DFT results

Formula; Space group; System; Theory; Acceptor ionization energy (-1/0) [eV]; (-1/0) defect level below the bottom of the conduction band [eV]
orthorhombic silver gallium sulfide; -; Va(Ag) center; r2SCAN with HSE06 band edges; 0.12; 2.26
sodium monophosphide; P2_12_12_1, no. 19; Va(Na) center, 4a (0.16, 0.33, 0.78); r2SCAN with HSE06 band edges; 0.06; 1.49